DFT results

| Crystal | Symmetry | Case | Functional | Remark | Result |
|---|---|---|---|---|---|
| monoclinic HfO2 | P21/c | Co on Hf's site, net spin 4 μB at charge +1 and 5 μB at charge 0, in a metastable form at charge +1 | DD-r2SCAN | the same atoms are lower as another defect; may be a broken-symmetry spin state; the host also self-traps holes; such values missed their lab check | E_abs for hole photoemission to the valence band from q = +1 (vertical) 2.12 eV |
| bare Pt(111) | - | full inhibitor layer of trimethoxy(propyl)silane (bound by Si(nPr)(OMe)3 → SiC6H15O3* + ½ H2), 1.67 nm² cell, 1.8 molecules per nm² | optB88-vdW//r2SCAN+rVV10 | r2SCAN+rVV10 missed its lab check on layers' densities and losses | layer-averaged reaction energy per molecule -0.93 eV; reaction energy for reinstating the most weakly bound molecule in the layer -0.93 eV |
| ZrO2 | Pca21 | interstitial Co | r2SCAN with HSE06 band edges | a lower state may be missing; a further charge may be stable; the carriers may be the host's own; a charge may not be stable | maximum stable charge state, q_max 4 e |
| polar Pca2₁ phase of ZrO2 with 18.8 cat.% Yb and compensating vacancies on 4.69% of O sites | - | stress-free, one quasi-random Zr26Yb6O61 cell, single domain, axis 1 the long one and 3 along the polarization as counted from fluorite | r2SCAN+rVV10 | not checked against measurements; the polar phase is strongly distorted | elastic stiffness constant C11 324 GPa; elastic stiffness constant C22 395 GPa; elastic stiffness constant C33 374 GPa; elastic stiffness constant C23 131 GPa; elastic stiffness constant C13 93 GPa; elastic stiffness constant C12 130 GPa |
| gas-phase reaction MoOCl4 + Si(OCH3)(OSiH3)3 → MoO(CH3O)Cl3 + SiCl(OSiH3)3 | - | second reactant: a molecular model of a methoxy group; surface modeled: silica | ωB97M-V//ωB97X-D3(BJ) | - | transmission coefficient κ (Eckart tunneling, highest TS, 100 °C) 1; transmission coefficient κ (Eckart tunneling, highest TS, 200 °C) 1; transmission coefficient κ (Eckart tunneling, highest TS, 300 °C) 1; transmission coefficient κ (Eckart tunneling, highest TS, 400 °C) 1 |
| the reaction CHCHC* → CHCC* + H* on Al-terminated Al3Ti(110) | - | - | harmonic transition-state theory on optB88-vdW//rev-vdW-DF2 | the same calculation in rev-vdW-DF2 missed its lab check on barriers; the surface itself rearranges; the saddle is mainly another motion than the bond's breaking | 200 °C forward rate constant, log10(k/s⁻¹) 0.9; 300 °C forward rate constant, log10(k/s⁻¹) 3.0; 400 °C forward rate constant, log10(k/s⁻¹) 4.5; log10 of the reverse rate constant in s⁻¹ at 300 °C, per site at unit coverages 4.2 |
| amorphous SiO2 substrate (OH density 4.1/nm²) after the Mo(NtBu)2(NMe2)2 precursor chemisorbs on O-H* and loses one amido ligand as dimethylamine to leave O-Mo(NtBu)2(NMe2)* | - | reaction Mo(NtBu)2(NMe2)* + H2 → MoH(NtBu)(NHtBu)(NMe2)*, 1.45 nm² cell | r2SCAN+rVV10 | one patch of a glass that a learned potential made; the slab has a lower form | Bader net atomic charge of the reacting Mo at the saddle point 2.36 e; Bader net atomic charge of the reacting N at the saddle point -1.16 e |
| clean ruthenium (0001) surface | - | reaction HfCp(NMe2)3 → C11H22HfN3* + H* (by C-H scission; HfCp(NMe2)3 = (cyclopentadienyl)tris(dimethylamido)hafnium) at a full inhibitor layer of 3-hexyne (bound by hexyne → C6H9* + ½ H2; 3.2 per nm²), 1.57 nm² cell | r2SCAN+rVV10 | not checked against measurements | apparent barrier (transition state vs. separated reactants) 1.01 eV; activation barrier from the adsorbed state 1.87 eV; shift of the transition-state energy by the inhibitor, inhibited less uninhibited surface, each at its best site 4.07 eV |
| gaseous Os(OH)3 | - | name: trihydroxoosmium | ωB97M-V without VV10//ωB97X-D3(BJ) | not checked against measurements | average static electronic dipole polarizability 8.32 Å3 |
| gas-phase ion-pair formation e⁻ + ZnMe(NEt2) → ZnMe⁻ + NEt2⁺ (rearranged) + e⁻ | - | - | B2GP-PLYP-D3(BJ)//ωB97X-D3(BJ) | not checked against measurements | thermodynamic threshold (T = 0 K) 7.39 eV |
| gas-phase reaction Pt(MeCp)Me3 + NH3 → Pt(MeCp)Me2(NH2) + CH4 | - | - | transition-state theory on ωB97M(2)//PBE0-D3(BJ) | not checked against measurements; the barrier from the reactants' complex may be much higher | log10 of the effective first-order rate constant in s⁻¹ for 100 Pa of coreactant at 200 °C -21.2; log10 of the effective first-order rate constant in s⁻¹ for 100 Pa of coreactant at 300 °C -17.0; log10 of the effective first-order rate constant in s⁻¹ for 100 Pa of coreactant at 400 °C -14.1 |
| one F atom replacing one O atom in amorphous Ga-Zn oxide (Ga:Zn atomic ratio 5:1) | - | at an O site originally bonded to Ga at 1.87 Å, Ga at 1.93 Å, Ga at 1.95 Å | HISS | a learned potential made the glass; not checked against measurements; one site in one model; includes a lasting rearrangement of the glass | Ec − ε(+/−) 0.32 eV |